r²SCAN gives Pt3HgZn2 (P4/mmm) a net magnetic moment μ of 0.00 μB per atom.